Simulation summary

[transition-state theory on r²SCAN+rVV10 (no better than guessing on published processes)] clean TiN(100) vs. a-SiO2 with 4.1 OH/nm², initial uptake of (2,4-dimethylpentadienyl)(ethylcyclopentadienyl)ruthenium after the inhibitor (dimethylamino)trimethylsilane (100 Pa; a full layer wherever it stays), precursor at 10 Pa (remark: this method missed its lab check on sticking probabilities; first steps on ideal surfaces, not a film's selectivity; one patch of a glass that a learned potential made; the limits are for a further step that takes 1 s or no time; the slab has a lower form; this approach missed its lab check on selectivity; uptake on SiO2 is rough; uptake on TiN(100) may be too high): lower limit of log10 of the uptake rate on TiN(100) over that on SiO2 at 150 °C = 24.6, lower limit of log10 of the uptake rate on TiN(100) over that on SiO2 at 250 °C = 19.6, upper limit of the common logarithm of the ratio of the uptake rate on the (100) surface of TiN to that on SiO2 at 150 °C = 27.2, upper limit of the common logarithm of the ratio of the uptake rate on the (100) surface of TiN to that on SiO2 at 250 °C = 22.1